First-principles data

amorphous HfO₂ surface bearing 6.7 OH groups per nm², reaction C3H9OSi* + H2O → C3H10OSi + OH* at a full inhibitor layer of (dimethylamino)trimethylsilane (bound by SiMe3(NMe2) + H* → SiC3H9* + C2H7N; 2.5 per nm²), lateral cell area 1.19 nm², under 10 Pa of gas by transition-state theory on r2SCAN+rVV10 (remark: this method missed its lab check on layers' densities and losses; one patch of a glass that a learned potential made) -> Arrhenius activation energy of the reaction from the adsorbed state (250 °C) 0.97 eV, log10 of the prefactor of the reaction from the adsorbed state in s⁻¹ (250 °C) 12.4, log10 of the rate constant of the reaction from the adsorbed state in s⁻¹ (250 °C) 3.1, log10 of the reverse rate constant in s⁻¹ (250 °C) 9.4, Arrhenius activation energy of desorption of the gaseous product (250 °C) 0.56 eV, log10 of the prefactor of desorption of the gaseous product in s⁻¹ (250 °C) 17.2
Cu Σ5 (001) twist GB (fcc) with Al, solute on the most highly compressed Cu site, 0.64 nm² of boundary per solute atom by DFT-r2SCAN (remark: this method missed its lab check) -> segregation energy from a substitutional site in bulk Cu (negative if bound) 0.04 eV
rutile (titania), O vacancy, charge 0, spin 1, about C1 symmetry, nucleus: Ti with 6 O at 1.98 to 2.05 Å, 5.45 Å from the atom with the most spin by DD-PBE0 on HSE06 geometries (remark: not checked against measurements) -> quadrupole coupling eQVzz/h of ⁴⁷Ti 25.8 MHz
second transition state in the aqueous cleavage of the Si-N bond of Si(NH2)2F-NHSiH3 (a cluster model of silicon nitride) by HF with H3PO4, 3 further explicit waters, etchant at 1 mol/L, its parts already together, associative path; at this point: H transfer by B3LYP-D4/C-PCM -> Si-N distance (bond to the leaving group) 1.711 Å, magnitude of the imaginary frequency 282 cm-1
low-cristobalite SiO₂ (101) facet terminated by single silanols at 4.9/nm², Zr atom (in C6H18N3Zr; bonded to 3 N, and to 2 O of the surface) of the adsorbed product of the step O-H* + Zr(NMe2)4 → O-Zr(NMe2)3* + HNMe2, adsorbate coverage of 0.61 per nm² by HSE06 ΔSCF on r2SCAN+rVV10 geometries (remark: not checked against measurements; the product may have lower forms; less sure for a transition metal in a compound) -> core-level Zr 3d5/2 binding-energy shift (relative to Zr bonded to 4 N in gaseous Zr(NMe2)4) 0.96 eV
substitutional nitrogen impurity (N_O) in low-density (4.75 g cm⁻³) amorphous InGaZnO₄, first shell of the O site before the defect is introduced: Ga at 1.83 Å, In at 2.10 and 2.21 Å by DFT-HSE06 (remark: a learned potential made the glass; not checked against measurements, and a related check on crystals missed; a single hole may be bound too weakly; one site in one model) -> transition level below conduction band (+1/0) 1.70 eV, transition level below conduction band (0/-1) 0.54 eV, transition level above valence band (+1/0) 0.88 eV, transition level above valence band (0/-1) 2.05 eV
interstitial N at the coincidence interface of tetragonal MoSi2(110) with bcc Ta(110), energetically preferred site, coverage of one solute per 1.06 nm², surface cells matched 3:7, misorientation 24.7°, Ta in-plane strains 1.4% and -3.1% by DFT-r2SCAN (remark: an idealized interface, with no sites tried inside the Ta) -> shortest N-Ta distance from the solute 2.00 Å, Bader charge of the N solute -1.71 e, Voronoi volume of the N solute 10.5 Å³
gaseous HfCpMe⁺, doublet, cation of: (cyclopentadienyl)(methyl)hafnium by ωB97X-D3(BJ) -> zero-point energy 3.241 eV
Ru₂YP₂ (I4/mmm), geometry optimized at the r²SCAN level by r2SCAN with spin–orbit coupling + Boltzmann transport with a constant mean free path (remark: the same calculation in r2SCAN missed its lab check) -> ordinary weak-field Hall coefficient at 295 K (negative if electron-like) (field along a) 4.93 ×10⁻¹⁰ m³/C, ordinary weak-field Hall coefficient at 295 K (negative if electron-like) (field along c) 2.84 ×10⁻¹⁰ m³/C, ordinary weak-field Hall coefficient at 295 K (negative if electron-like) (averaged over directions) 4.23 ×10⁻¹⁰ m³/C
dissociation of adsorbed CH₂CH into adsorbed C₂H₂ and an adsorbed H atom on Si-terminated MnP-type RhSi(011) (axes b < a < c) by harmonic transition-state theory on optB88-vdW//rev-vdW-DF2 (remark: the same calculation in rev-vdW-DF2 missed its lab check on barriers) -> log10 of the forward rate constant in s⁻¹ (200 °C) -0.6, log10 of the forward rate constant in s⁻¹ (300 °C) 1.5, log10 of the forward rate constant in s⁻¹ (400 °C) 3.0, log10 of the backward rate constant in s⁻¹ (300 °C, per site at unit coverages) 3.1
In₉Ni₄Y₁₁ (Cmmm), DFT-r2SCAN optimised structure, c0 < a0 < b0 by DFT-PBEsol -> mean Fermi velocity 3.48 ×10⁵ m/s
isolated slab with 3 metal-atom layers built from bulk ferroelectric Pca21 Hf₀.₅Zr₀.₅O₂ in the (001) orientation, polar along c, Hf and Zr ordered in alternate layers, positive face with 2 adsorbed H₂O minus 1 H⁺, negative face with 2 adsorbed H₂O plus 1 H⁺, all per 26 Å² by r2SCAN+rVV10 (remark: not checked against measurements) -> mean bond length in cation layer 1 (counted from the polarization's positive face) 2.138 Å, mean bond length in cation layer 2 (counted from the polarization's positive face) 2.141 Å, mean bond length in cation layer 3 (counted from the polarization's positive face) 2.137 Å
amorphous In-Ga-Zn-O (In:Ga:Zn = 3:1:1), O atom (bonded to 2 In and 1 Ga; 3.29 Å from the defect) at interstitial H (charge +1; as a hydroxyl; nearest metals In at 2.6 Å, In at 2.7 Å, In at 2.8 Å, Ga at 2.8 Å and In at 3.0 Å) by LAK on r2SCAN geometries (remark: such values missed their lab check; a learned potential made the glass) -> quadrupole coupling C_Q of ¹⁷O 5.49 MHz
elemental silicon-I, interstitial Si, charge +1, spin 1/2, about C3v symmetry, nucleus: Si with 5 Si at 2.35 to 2.47 Å, 2.41 Å from the atom with the most spin, mean of 3 alike by r2SCAN on HSE06 geometries (remark: this charge is never the stable one) -> net spin on the atom (in its Voronoi cell) 0.043 electrons
tetragonal yttrium dicarbide (I4/mmm) by DFT-r2SCAN (remark: not checked against measurements) -> product ρλ of resistivity and mean free path (constant mean free path, along a) 12.6 ×10⁻¹⁶ Ω m², product ρλ of resistivity and mean free path (constant mean free path, along c) 8.14 ×10⁻¹⁶ Ω m², product ρλ of resistivity and mean free path (constant mean free path, averaged over directions) 10.6 ×10⁻¹⁶ Ω m²
clean (111) face of In₂O₃ in the bixbyite structure, etch step CH3F(g) → CH3 (on 1 O) + F (on 2 In) (CH3F breaking its C-F bond), simulation box with 1.78 nm² in-plane area by transition-state theory on r2SCAN+rVV10 (remark: not checked against measurements) -> log10 of the rate of crossing the barrier in s⁻¹ (from the gas at 1 Torr, per free site, 250 °C) -6.4, log10 of the rate of crossing the barrier in s⁻¹ (from the gas at 1 Torr, per free site, 600 °C) -2.3, log10 of the rate constant of crossing the barrier in s⁻¹ (from the adsorbed state, 25 °C) -14.5, log10 of the rate constant of crossing the barrier in s⁻¹ (from the adsorbed state, 250 °C) -2.8, log10 of the rate constant of crossing the barrier in s⁻¹ (from the adsorbed state, 600 °C) 3.5